Simulation summary

optB88-vdW//rev-vdW-DF2 run on *SiCl2CH2CHCH2 decomposition to *CH2CHCH2 + *SiCl2 over the Ni/Si-terminated (010) facet of NiSi (lattice constants b < a < c) (remark: not checked against measurements) finished: reaction energy (each species adsorbed separately) = 0.21 eV
RPBE//r2SCAN+rVV10 run on hydroxylated α-Al2O3(0001) with 15.3 bridging OH/nm², reaction O-H* + AlBr3 → O-AlBr2* + HBr (first ligand exchange), 1.37 nm² cell (remark: not checked against measurements) finished: reaction energy (from the separated reactants to the separated products, at the best site found) = -0.82 eV
optB88-vdW//rev-vdW-DF2 run on the reaction Ru(EtCp)2* → Ru(EtCp)* + (EtCp)* on Al/Ru-terminated RuAl(110) (remark: this method puts whole depositions too far uphill) finished: reaction energy (each species adsorbed separately) = -1.70 eV
optB88-vdW//rev-vdW-DF2 run on HI* → H* + I* on D0₂₃-ZrAl3(110), Al termination (remark: not checked against measurements) finished: reaction energy (each species adsorbed separately) = -1.90 eV
HSE06-D3(BJ)//r2SCAN+rVV10 run on hydroxylated β-Ga2O3(010), with 5.8 terminal OH and 5.8 bridging OH per nm², reaction O-H* + Ga(NMe2)3 → O-Ga(NMe2)2* + HNMe2 (first ligand exchange), 1.37 nm² cell (remark: not checked against measurements; other bonds change too) finished: reaction energy (from the separated reactants to the adsorbed products, before desorption) = -1.71 eV
RPBE//r2SCAN+rVV10 run on F-terminated m-ZrO2(-111) (18.0 F nm⁻²), ligand transfer F* + AlCl(CH3)2 → Cl* + AlF(CH3)2, which hands Cl to a top Zr atom (originally bonded to 5 F and 3 O; already with 2 Cl in place of as many F), 1.33 nm² cell (remark: not checked against measurements; the ligand ends on another atom; the starting surface has a lower form; the surface is metastable, as it has a lower form) finished: reaction energy (from the most strongly bound state found to the separated products) = 0.08 eV
r2SCAN+rVV10//rev-vdW-DF2 run on the reaction Rh(CH2CHCH2)(CO)2* + O* → Rh(CO)2* + CH2CH(CH2)O* on Rh(100) (remark: this method puts whole depositions too far uphill) finished: reaction energy (each species adsorbed separately) = 0.34 eV
rev-vdW-DF2 run on surface reaction NH3* + F* ⟶ NH2* + HF* on the Pt(111) slab (remark: not checked against measurements) finished: reaction energy (each species adsorbed separately) = 0.07 eV
HSE06-D3(BJ)//r2SCAN+rVV10 run on clean GaAs(001) beta2(2x4), reaction CBr4(g) → CBr3* + Br* (dissociative adsorption) at the two atoms of one dimer (bare As and bare As), the dimer is a top one, 2.55 nm² cell (remark: not checked against measurements) finished: reaction energy (from the separated reactants to the product) = -1.47 eV
ωB97M-V//r2SCAN+rVV10 run on five-coordinate site of α-AlF3(01-12), ligand transfer F* + AlCl(CH3)2 → Cl* + AlF(CH3)2, which hands Cl to a top Al atom (originally bonded to 5 F; already with 1 Cl in place of as many F), 1.92 nm² cell (remark: not checked against measurements; other bonds change too; the ligand ends on another atom) finished: reaction energy (from the most strongly bound state found to the separated products) = 2.82 eV
r2SCAN+rVV10//rev-vdW-DF2 run on splitting of H2* into 2 H* on Al3Sc(111) terminated by both Al and Sc, with CH3 precoverage of 8.6 per nm², 1.16 nm² cell (remark: not checked against measurements) finished: reaction energy (each species adsorbed separately) = -0.54 eV
rev-vdW-DF2 run on the reaction SiH4* + F* → SiH3* + HF* on Si/Ti-terminated C54-TiSi2(131) (axes a < b < c) (remark: not checked against measurements) finished: reaction energy (each species adsorbed separately) = 0.86 eV